| Crystal | Case | Theory | Remark | Result |
|---|---|---|---|---|
| amorphous In-Ga-Zn-O (In:Ga:Zn = 2:1:3) | O atom (neighbours Ga at 1.85 Å (which has 4 O), In at 2.03 Å (4 O), In at 2.18 Å (5 O); 2.21 Å from the defect) at an O vacancy (charge +2; the missing O was bonded to 3 In and 1 Ga; nearest metals In at 2.2 Å, In at 2.3 Å, In at 2.5 Å, Ga at 2.6 Å and Ga at 3.1 Å), 1 eV broadening, energy scale calibrated to ZnO's measured peak | r2SCAN with half a core hole | such values missed their lab check; a learned potential made the glass | rising-edge energy at 0.25 Mb in the O K-edge absorption spectrum 531.19 eV; absorption-weighted mean photon energy ⟨E⟩ at the O K edge from 528 to 548 eV 538.79 eV; O K-edge XAS peak position (1st of 4 peaks) 532.9 eV; O K-edge NEXAFS peak energy (2nd peak out of 4) 534.8 eV; position of the 3rd of 4 oxygen K-edge X-ray absorption peaks 537.4 eV; O K-edge XAS peak position (4th of 4 peaks) 543.6 eV |
| amorphous In-Ga-Zn-O (In:Ga:Zn = 3:2:1) | O atom (neighbours Ga at 1.93 Å (which has 4 O), Zn at 1.97 Å (4 O), Ga at 2.00 Å (4 O), In at 2.21 Å (5 O); 2.47 Å from the defect) at an O vacancy (charge +2; the missing O was bonded to 2 In, 1 Ga and 1 Zn; nearest metals Ga at 2.0 Å, In at 2.1 Å, Zn at 2.2 Å, In at 2.2 Å and In at 3.4 Å), 1 eV broadening, energy scale calibrated to ZnO's measured peak | LAK with a full core hole on r2SCAN geometries | such values missed their lab check; a learned potential made the glass | rising-edge energy at 0.25 Mb in the O K-edge absorption spectrum 532.92 eV; absorption-weighted mean photon energy ⟨E⟩ at the O K edge from 528 to 548 eV 538.38 eV; E_peak of the O K-edge absorption (single peak) 535.7 eV |
| amorphous In-Ga-Zn-O (In:Ga:Zn = 1:3:6) | O atom (neighbours Zn at 1.84 Å (which has 4 O), Zn at 1.87 Å (5 O), Zn at 1.93 Å (5 O)), defect-free, quenched sample 8, 1 eV broadening, energy scale calibrated to ZnO's measured peak | r2SCAN with half a core hole | such values missed their lab check; a learned potential made the glass | rising-edge energy at 0.25 Mb in the O K-edge absorption spectrum 531.62 eV; absorption-weighted mean photon energy ⟨E⟩ at the O K edge from 528 to 548 eV 538.93 eV; O K-edge XAS peak position (1st of 3 peaks) 535.0 eV; O K-edge NEXAFS peak energy (2nd peak out of 3) 541.0 eV; position of the 3rd of 3 oxygen K-edge X-ray absorption peaks 543.5 eV |
| amorphous InGaO_x (In/Ga = 1/5) | O atom (neighbours Ga at 1.85 Å (which has 4 O), Ga at 1.89 Å (4 O), Ga at 1.89 Å (4 O)), defect-free, quenched sample 4, 1 eV broadening, energy scale calibrated to ZnO's measured peak | r2SCAN with half a core hole | such values missed their lab check; a learned potential made the glass | rising-edge energy at 0.25 Mb in the O K-edge absorption spectrum 533.25 eV; absorption-weighted mean photon energy ⟨E⟩ at the O K edge from 528 to 548 eV 539.33 eV; O K-edge XAS peak position (1st of 3 peaks) 535.7 eV; O K-edge NEXAFS peak energy (2nd peak out of 3) 540.6 eV; position of the 3rd of 3 oxygen K-edge X-ray absorption peaks 545.7 eV |